When rhombohedral La3O3Se (R-3, #148) is calculated with DFT (r2SCAN), the electronic permittivity is 8.41, the lowest optical vibration at Γ is 94 cm⁻¹, the highest vibration at Γ, with the longitudinal shift is 494 cm⁻¹ and the mean frequency of the polar vibrations is 197 cm⁻¹. We ran hybrid DFT (HSE06) on tetragonal Cu2O2Sr (I41/amd, #141) (temperature: 300) and found that its lattice thermal conductivity in its best direction at 300 K by the Boltzmann equation in HSE06 is 2.45 W/(m K), its mean lattice thermal conductivity with one isotope of each element at 300 K by the Boltzmann equation in HSE06 is 2.31 W/(m K), its share of the heat-carrying phonons' scattering that is by four-phonon collisions at 300 K by the Boltzmann equation in HSE06 is 20.0 %, its free path beyond which half of the heat is carried at 300 K by the Boltzmann equation in HSE06 is 11.5 nm, its lattice thermal conductivity along a at 300 K by the Boltzmann equation in HSE06 is 2.22 W/(m K) and its lattice thermal conductivity along b at 300 K by the Boltzmann equation in HSE06 is 2.22 W/(m K). We ran DFT (r2SCAN) on the (100) surface of Ba3Nb4O12 (Im-3m) and found that its surface energy is 1.1 J/m². When Rh2NbGa (I4/mmm) is calculated with DFT (r2SCAN), the magnetic moment is 0.0 μB per atom.